Q: What does r²SCAN+rVV10 give for CuPt-ordered Ga2AsP [R3m]?
A: The crystallographic density Dx is 4.79 g/cm³, the energy above the convex hull of competing phases is 10 meV atom⁻¹ and the cohesive energy of the solid is 3.64 eV atom⁻¹.

Task: estimate the r²SCAN+rVV10 result for Li6La5Se8 [R-3m].
Answer: crystallographic density Dx 5.13 g/cm³, energy above the convex hull of competing phases 15 meV atom⁻¹, cohesive energy of the solid 4.61 eV atom⁻¹ and total DOS at the Fermi energy 0.35 per eV per atom

Task: estimate the r²SCAN result for Sc₃HfTiN₅ [R3m].
Answer: crystallographic density Dx 6.52 g/cm³, energy above the convex hull of competing phases 30 meV atom⁻¹, cohesive energy of the solid 6.81 eV atom⁻¹ and total DOS at the Fermi energy 0.24 per eV per atom

Task: estimate the r²SCAN result for SrRe₃OsSi₂ [Amm2].
Answer: crystallographic density Dx 12.21 g/cm³, energy above the convex hull of competing phases 42 meV atom⁻¹, cohesive energy of the solid 6.20 eV atom⁻¹ and total DOS at the Fermi energy 0.60 per eV per atom

Q: What does r²SCAN give for V₄CN₂ [Cmmm]?
A: The crystallographic density Dx is 6.04 g/cm³, the energy above the convex hull of competing phases is 70 meV atom⁻¹, the cohesive energy of the solid is 6.09 eV atom⁻¹ and the total DOS at the Fermi energy is 0.58 per eV per atom.

Q: What does r²SCAN give for YRh₅ [P6/mmm]?
A: The crystallographic density Dx is 10.04 g/cm³, the energy above the convex hull of competing phases is 79 meV atom⁻¹, the cohesive energy of the solid is 5.52 eV atom⁻¹ and the total DOS at the Fermi energy is 1.17 per eV per atom.

Task: estimate the r²SCAN result for AlH₃ [R3̄c].
Answer: crystallographic density Dx 1.49 g/cm³ and energy above the convex hull of competing phases -65 meV atom⁻¹
Experiment gives it a density of 1.48 g/cm³.

Task: estimate the r²SCAN result for LiMgTa₂O₄F [P6̄c2].
Answer: crystallographic density Dx 8.24 g/cm³, energy above the convex hull of competing phases 47 meV atom⁻¹ and cohesive energy of the solid 6.31 eV atom⁻¹

Task: estimate the r²SCAN result for perovskite HgTiO₃ [R3̄c].
Answer: crystallographic density Dx 8.62 g/cm³, energy above the convex hull of competing phases 73 meV atom⁻¹ and cohesive energy of the solid 4.82 eV atom⁻¹

Task: estimate the r²SCAN+U result for Mn₂FeO₃ [I4̄m2].
Answer: crystallographic density Dx 4.61 g/cm³

Q: What does r²SCAN+rVV10 give for BaGa₄Te₇ [Pmn2₁]?
A: The crystallographic density Dx is 5.53 g/cm³, the energy above the convex hull of competing phases is 24 meV atom⁻¹ and the cohesive energy of the solid is 3.34 eV atom⁻¹.

Q: What does r²SCAN give for moganite (SiO₂) [C2/c]?
A: The crystallographic density Dx is 2.63 g/cm³, the energy above the convex hull of competing phases is -388 meV atom⁻¹ and the cohesive energy of the solid is 6.47 eV atom⁻¹.
Experiment gives SiO2 (amorphous, fused quartz glass) a density of 2.2 g/cm³ (293 K). Experiment gives SiO2 (phase not stated) a cohesive energy of 1864.9 kJ/mol (standard enthalpy of atomization).

Q: What does r²SCAN+rVV10 give for BaCu₂GeTe₄ [P3₁21]?
A: The crystallographic density Dx is 5.82 g/cm³, the energy above the convex hull of competing phases is 36 meV atom⁻¹ and the cohesive energy of the solid is 3.65 eV atom⁻¹.

Task: estimate the r²SCAN+U result for TiWO5 [I4].
Answer: crystallographic density Dx 5.68 g/cm³ and energy above the convex hull of competing phases 48 meV atom⁻¹

Q: What does r²SCAN+rVV10 give for KCdCl₃ [Pnma]?
A: The crystallographic density Dx is 3.42 g/cm³, the energy above the convex hull of competing phases is -29 meV atom⁻¹ and the cohesive energy of the solid is 3.06 eV atom⁻¹.
In experiments on it, the density is 3.33 g/cm³ (E24).

Task: estimate the r²SCAN result for Dy₆TeO₁₂ [P2₁/c].
Answer: crystallographic density Dx 8.34 g/cm³